Q: What does DFT-LDA give for B4PAsSb2 in Pmm2, No. 25?
A: The volume is 14.7 Å³ per atom.